DFT results

- AmOCl (P4/nmm), +2.25% uniaxial strain along [110], other dimensions held: GGA-PBEsol mean NN distance 2.555 Å, minimum first-shell coordination distance d_min of O 2.307 Å, d_max from O to its first coordination shell 2.307 Å
- Al₄Y₃GdO₁₂ (#6), cell parameters taken from GdY₃Sc₄O₁₂: GGA-PBEsol mean NN distance 2.061 Å, average of the 6 shortest interatomic distances from the Al site 2.040 Å
- LiVTe2 (P63/mmc), on the lattice of LiNbTe2: GGA-PBEsol mean NN distance 2.771 Å, average of the 6 shortest interatomic distances from the V site 2.712 Å
- TaLuS₄ (#10), cell parameters taken from ScTaS₄: r²SCAN+D3(BJ) mean NN distance 2.462 Å, average of the 6 shortest interatomic distances from the Lu site 2.599 Å
- ordered Mg₀.₅Cd₀.₅CO₃ (#148), cell parameters taken from MgFeC₂O₆: r²SCAN mean NN distance 1.448 Å, average of the 6 shortest interatomic distances from the Cd site 2.247 Å
- Pd8Sn3 (C2/m), +4.5% uniaxial strain along [100], other dimensions held: r²SCAN mean NN distance 2.778 Å, minimum first-shell coordination distance d_min of Pd 2.748 Å, d_max from Pd to its first coordination shell 2.993 Å
- BiSnAu (#8), cell parameters taken from InSnBi: GGA-PBEsol mean NN distance 2.790 Å, average of the 6 shortest interatomic distances from the Au site 2.806 Å
- NiCoFe₂ (#123), cell parameters taken from Fe₂NiPt: GGA-PBEsol mean NN distance 2.569 Å, average of the 12 shortest interatomic distances from the Co site 2.580 Å
- CsCN₅O₂ (#9), cell parameters taken from RbCN₅O₂: HSE mean NN distance 1.482 Å, average of the 8 shortest interatomic distances from the Cs site 3.164 Å
- ilmenite-type ZnGeO₃ (#148), +3% shear, axes [11̄00] and [0001]: HSE mean NN distance 1.892 Å, minimum first-shell coordination distance d_min of Zn 1.992 Å, d_max from Zn to its first coordination shell 2.015 Å
- Ag₂NiPd₉ (#123), cell parameters taken from Pd₉NiIn₂: GGA-PBEsol mean NN distance 2.728 Å, average of the 12 shortest interatomic distances from the Ag site 2.791 Å
- Bi2RuAlO6 (R-3m), on the lattice of Bi2RuFeO6: r²SCAN mean NN distance 2.031 Å, average of the 6 shortest interatomic distances from the Al site 1.951 Å
- NbSnSe4, sheet, +2% biaxial strain in its plane: r²SCAN mean NN distance 2.640 Å, geometric thickness (center to center of the outermost atoms) 3.035 Å, minimum first-shell coordination distance d_min of Sn 2.748 Å, d_max from Sn to its first coordination shell 2.803 Å
- MoNbSeTe₃ (#187), -2.25% strain along [11̄00], no Poisson relaxation: r²SCAN+rVV10 mean NN distance 2.696 Å, minimum first-shell coordination distance d_min of Nb 2.603 Å, d_max from Nb to its first coordination shell 2.778 Å
- PtCe (#63), +3.6% strain along [100], no Poisson relaxation: GGA-PBEsol mean NN distance 2.940 Å, minimum first-shell coordination distance d_min of Pt 2.940 Å, d_max from Pt to its first coordination shell 3.191 Å
- SnIr₇ (#225), cell parameters taken from Pt₇Sn: r²SCAN mean NN distance 2.819 Å, average of the 12 shortest interatomic distances from the Ir site 2.819 Å
- Ni₇Mn (#229), cell parameters taken from MnFe₇: GGA-PBEsol mean NN distance 2.411 Å, average of the 8 shortest interatomic distances from the Ni site 2.411 Å
- ordered VS₀.₈Se₁.₂ (#156), -3.6% strain along [11̄00], no Poisson relaxation: r²SCAN+D3(BJ) mean NN distance 2.367 Å, minimum first-shell coordination distance d_min of Se 2.427 Å, d_max from Se to its first coordination shell 2.472 Å
- AlCsSe₂ (#15), cell parameters taken from CsGaSe₂: r²SCAN mean NN distance 2.751 Å, average of the 4 shortest interatomic distances from the Al site 2.401 Å
- ZnLiKS₂ (#119), cell parameters taken from RbLiZnS₂: GGA-PBEsol mean NN distance 2.601 Å, average of the 20 shortest interatomic distances from the K site 3.724 Å
- V2IrNi2Si4 (P3m1), +2% uniaxial strain along [0001], other dimensions held: GGA-PBEsol mean NN distance 2.382 Å, minimum first-shell coordination distance d_min of Ni 2.358 Å, d_max from Ni to its first coordination shell 2.461 Å
- InRh₂Pu₂ (#127), +2.4% strain along [100], no Poisson relaxation: GGA-PBEsol mean NN distance 2.800 Å, minimum first-shell coordination distance d_min of Pu 2.777 Å, d_max from Pu to its first coordination shell 2.966 Å
- NbTiMoSe6 (P3m1), on the lattice of NbTiMoS6: rVV10 mean NN distance 2.550 Å, average of the 3 shortest interatomic distances from the Se site 2.551 Å
- Hf5Mn4Co (P4/mmm), on the lattice of Ti5Mn4Co: GGA-PBEsol mean NN distance 2.535 Å, average of the 8 shortest interatomic distances from the Hf site 2.541 Å
- ordered Hf₀.₅Ti₀.₅S₀.₅Se₁.₅ (#6), +4.5% shear, axes [010] and [100]: r²SCAN+D3(BJ) mean NN distance 2.518 Å, minimum first-shell coordination distance d_min of Se 2.561 Å, d_max from Se to its first coordination shell 2.651 Å
- ordered RuNi₃Si₁.₅Ge₀.₅ (#6), under biaxial strain of +1% in the (100) plane, other dimensions fixed: r²SCAN mean NN distance 2.314 Å, minimum first-shell coordination distance d_min of Si 2.252 Å, d_max from Si to its first coordination shell 2.584 Å
- NbInF3 (Pm-3m), on the lattice of VInF3: r²SCAN mean NN distance 2.262 Å, average of the 6 shortest interatomic distances from the Nb site 2.089 Å
- bcc SF6 (Im-3m): HSE06+D3 mean NN distance 1.563 Å, minimum first-shell coordination distance d_min of F 1.563 Å, d_max from F to its first coordination shell 1.563 Å
- In₄Ni (#141), cell parameters taken from AuIn₄: GGA-PBEsol mean NN distance 2.699 Å, average of the 8 shortest interatomic distances from the Ni site 2.699 Å
- Bi₂Ca₄O (#139), +1.2% shear, axes [001] and [100]: HSE mean NN distance 2.717 Å, minimum first-shell coordination distance d_min of Bi 3.247 Å, d_max from Bi to its first coordination shell 3.378 Å
- Hf3PtS4Te4 (P2/m), +3% biaxial strain in the (100) plane, other dimensions held: r²SCAN+D3(BJ) mean NN distance 2.639 Å, minimum first-shell coordination distance d_min of Te 2.868 Å, d_max from Te to its first coordination shell 2.953 Å
- GaCa₂BaO₄F (#140), under biaxial strain of -3% in the (001) plane, other dimensions fixed: HSE mean NN distance 2.108 Å, minimum first-shell coordination distance d_min of Ba 2.774 Å, d_max from Ba to its first coordination shell 2.788 Å